{"compound": "bixbyite In2O3", "space_group": "Ia-3", "system": "Mg on In's site next to N on O's site, charge +2, spin 1, on the In site with 6 O at a mean 2.19 Å, about C1 symmetry, nucleus: In with 5 O at 2.10 to 2.18 Å and 1 N at 2.51 Å, 2.51 Å from the atom with the most spin", "method": "HSE06", "indium-115 quadrupole coupling constant eQV_zz/h [MHz]": 200, "EFG asymmetry parameter η": 0.26, "atomic spin population (Voronoi partitioning) [electrons]": 0.018, "p-projected spin magnetization within the atom's PAW sphere [electrons]": 0.006, "d-projected spin magnetization within the atom's PAW sphere [electrons]": 0.009}